At the linear response in PBEsol level, Cr3Si-type Mo3Os shows an electron-phonon coupling λ of 1.35.